Computed values

antiperovskite Ca3SnO in Pm-3m / r2SCAN+rVV10 (remark: doubtful: the gap is so narrow that the bands may be crossed or inverted) / calculated band gap 0.10 eV
CdZnW$_2$O$_8$ in P2, +2.4% uniaxial deformation along [100] / DFT (PBE) / energy relative to the unstrained cell 2.685 meV/atom / uniaxial stress, positive in tension 2.982 GPa
PbBi$_2$Te$_4$ in I-4m2, under an applied pressure of 3 GPa / revPBE / calculated band gap 0.00 eV; vs lab value: PbBi2Te4 (phase not stated) at ambient pressure: band gap 0.2 eV (approximate)
Nb$_2$Ti$_2$CN$_3$ in Cmmm / DFT (PBEsol) / lattice constant a 6.104 Å / lattice constant b 8.659 Å / lattice constant c 3.057 Å / density 6.897 g/cm³ / mean distance to the nearest neighbour 2.137 Å / shortest distance from N to its first shell of neighbours 2.161 Å
VBN$_2$ in P-6m2 / DFT-LDA (remark: not the ground state; doubtful: it relaxed to a cell whose proportions differ from the given one's by over 8%) / density of states at the Fermi level 0.749 states/eV per atom / mean Fermi velocity 3.310 10⁵ m/s / largest spin moment on one atom 0.000 μB
MgZnTe$_2$ in P3m1, biaxially strained by +3% in the (11-20) plane / HSE06@PBE / calculated smallest direct gap 1.856 eV
Li$_2$NbOsO$_6$ in R3 / PW91 (remark: doubtful: it includes the strain energy of another functional's geometry) / formation energy -1.99 eV/atom
MnCoPt3Pd3 in P-4m2, -3.6% uniaxial strain along [001] / revTPSS / net magnetic moment 0.95 μB/atom